Task: estimate the r2SCAN meta-GGA result for a neutral copper-on-phosphorus antisite (10-fold site) in Cu2RbCs3P2 (space group Pm) (32-atom cell).
Answer: average outward relaxation of the first-neighbor shell around the defect -0.002 angstrom and maximum atomic displacement in the host lattice 0.520 angstrom

Q: What does r2SCAN meta-GGA give for Al4SbP3 (space group P-43m)?
A: The bulk modulus B is 79 GPa.

Task: estimate the HSE06 hybrid DFT result for a neutral Si vacancy (next to 4 Nb, 5 Si and 1 W) in Nb2WMoSi8 (space group Cmm2) (36-atom cell, from the pure elements) (remark: doubtful: it includes the strain energy of another functional's geometry).
Answer: energy of formation 3.42 eV

Task: estimate the HSE12s result for CrLaF6 (space group Fm-3m).
Answer: total magnetic moment per atom 0.38 Bohr magnetons per atom